Calculated properties

We ran r2SCAN on CaTiSeO6 (P-31c) and found that its E_form is -2.21 eV/atom.
When intermetallic YMgAl (P-62m) is calculated with r2SCAN, the hyperbolic bandwidth is 0.00 eV and the ⟨ε2^inter⟩ (800–2500 nm) is 42.
When U2Co3Al9 (Cmcm) is calculated with r2SCAN, the E_form is -0.38 eV/atom.
We ran r2SCAN on Ta3MoS6 (P6322) (remark: metallic, and in good metals electrons carry most of the heat) and found that its ratio of bulk modulus to shear modulus is 1.40, its vl is 5.43 km/s, its transverse speed of sound is 3.28 km/s, its mean acoustic wave velocity is 3.63 km/s, its Debye characteristic temperature is 415 K and its theoretical minimum κL is 0.98 W/(m K).